First-principles data

Task: estimate the Boltzmann transport at a constant relaxation time (r2SCAN's bands fitted to HSE06's, with spin-orbit coupling) result for orthorhombic ScGeSbTe₄ (Pnma, #62) (temperature: 900, bands: hse06).
Answer: Seebeck coefficient without doping at 900 K -69 μV/K

Q: What does Boltzmann transport at a constant relaxation time (r2SCAN's bands fitted to HSE06's, with spin-orbit coupling) give for Ag3AuIn2Ga2Te8 (P-4) (temperature: 900, bands: hse06)?
A: The Seebeck coefficient without doping at 900 K is -270 μV/K.

Q: What does a constant relaxation time in r2SCAN with spin-orbit coupling give for orthorhombic Ir₂SnSb₄Te (Pnnm, #58) (temperature: 900)?
A: The Seebeck coefficient without doping at 900 K is 174 μV/K.